Zr5Sb3O (space group P63/mcm), (0001) surface; DFT-r2SCAN (remark: perhaps lowered by a distortion); surface energy 0.97 J/m²
Cu3AlS4 (space group I-42m), (110) surface; DFT-r2SCAN; surface energy 0.60 J/m²
Ca₇Sb₃O₂ (space group #139), (110) surface; DFT-r2SCAN; surface energy 0.60 J/m²
Nd₄TiSn₃O₁₄ (space group #166), (0001) surface; DFT-r2SCAN; surface energy 1.32 J/m²
B2 cesium fluoride, (100) surface; DFT-r2SCAN (remark: perhaps lowered by a distortion); surface energy 0.24 J/m²
W₂Al (space group #139), (110) surface; DFT-r2SCAN; surface energy 2.25 J/m²
spinel MgRh₂O₄ (space group #227), (111) surface; DFT-r2SCAN; surface energy 1.97 J/m²
RbMg(CO₃)F (space group #189), (101̄1) surface; DFT-r2SCAN; surface energy 0.69 J/m²